DFT results

α-cristobalite SiO2(101) slab bearing 4.9 single silanols (≡Si-OH) per square nanometer of surface, band of the torsion of OH bonded to Si (mixed with the bend of OH bonded to Zr; one mode per cell) at the reacting site before the step Zr-O-H* + Hf(NMe2)4 → Zr-O-Hf(NMe2)3* + HNMe2 (earlier: ZrCl4 binds at O-H and loses Cl as HCl, then H2O replaces the grafted group's Cl with OH, releasing HCl (three times)), cell area 1.6 nm² by DFT (PBEsol) (remark: not checked against measurements) => IR intensity per cell from the dynamic dipole normal to the surface 18 km/mol
InMe3 adsorbed on bare Cu(110), coverage 0.93 per nm², reacted: split into InCH3 (on Cu) and 2 × CH3 (on Cu), 2 In-C bonds opened by vdW-DF2 (remark: the same calculation in r2SCAN+rVV10 missed its lab check) => E_ads for reactive adsorption from the gas phase (negative if exothermic) -1.21 eV
C1 Ta2 (P-3m1), platinum at the carbon position, chemical potentials bounded by the elemental phases or spontaneous vacancy formation, competing compounds not considered by optB86b-vdW on r²SCAN geometries (remark: not checked against measurements) => dissolution energy of Pt from bulk Pt (Ta-rich) 4.33 eV, dissolution energy of Pt from bulk Pt (C-rich) 6.32 eV
Al1 Ni1 (Pm-3m), kink in a ledge lying along [1-11] on the (110) surface plane, unreconstructed, obtained from the kinked (6 5 -2) and (10 7 -2) surfaces (d_kink = 8.3, 11.6 Å, L_terrace = 7.7, 8.5 Å), four-kink average by DFT (PBEsol) (remark: the same calculation in r2SCAN+rVV10 missed its lab check; not converged with the slab's thickness or the k-mesh; negative in at least one functional, perhaps from numerical error or the kinks' interaction) => E_kink 296 meV
amorphous In-Ga-Zn-O (In:Ga:Zn = 1:4:1), Ga atom (bonded to 4 O; 2.86 Å from the defect) at interstitial H (charge -1; as H on metal; nearest metals Ga at 1.7 Å, Ga at 1.8 Å, Ga at 2.7 Å, Ga at 2.9 Å and Zn at 3.2 Å) by LAK on r²SCAN geometries (remark: such values missed their lab check; a learned potential made the glass; usually not the lowest form at this charge; the sign means little, as η is near 1) => C_Q(⁷¹Ga) -12.9 MHz
beta-Ga2O3 (C2/m), Ta on Ga's site, charge +1, spin 1/2, on the Ga site with 6 O at a mean 2.00 Å, about Cs symmetry, nucleus: Ga with 4 O at 1.82 to 1.90 Å, 3.38 Å from the atom with the most spin by HSE06 hybrid DFT (remark: sensitive to the k-mesh; the isotropic part lacks core polarization) => ⁶⁹Ga principal hyperfine coupling constant (smallest in magnitude) 10.7 MHz, gallium-69 hyperfine parameter along the principal axis of second-strongest coupling 10.8 MHz, ⁶⁹Ga principal hyperfine coupling constant (largest in magnitude) 12.6 MHz
As1 Ga1, iron interstitial defect, net magnetization 4 μB (q = +2), 3 μB (q = +1), metastable geometry for q = +2 by HSE06 hybrid DFT (remark: such energies were too low in their lab check) => vertical optical emission energy, conduction band to defect, charge +2 before capture 1.21 eV, vertical photoionization energy for hole emission from charge state +2 0.14 eV
hafnon (HfSiO4), cadmium at the silicon position by HSE06 hybrid DFT (remark: the host's gap may be too narrow) => double donor level (2+/+) above Ev 0.87 eV, double donor level (2+/+) below Ec 6.37 eV, transition level (+/-) above Ev 2.06 eV, transition level (+/-) below Ec 5.18 eV, double acceptor level (-/2-) above Ev 2.10 eV, double acceptor level (-/2-) below Ec 5.15 eV